Formula, Symmetry, System, Theory, Remark, Result
CoSi2, No. 225, "hydrogen trapped by the silicon vacancy, H coordinated by 1 Si and 2 Co", r²SCAN+rVV10 on rescaled r²SCAN geometries, not checked against measurements, "E_b of interstitial H to the vacancy (no ZPE, E_b > 0 for attraction) 0.93 eV; vacancy trap binding energy for the hydrogen interstitial (attraction positive, r2SCAN ZPVE included) 0.97 eV"
Nb4N3, No. 139, "hydrogen trapped by the niobium vacancy, lowest-energy Nb site, H coordinated by 5 Nb", DFT-r2SCAN, not checked against measurements, "E_b of interstitial H to the vacancy (no ZPE, E_b > 0 for attraction) 0.20 eV; interstitial H–vacancy binding energy including zero-point energy (positive = attractive) 0.21 eV"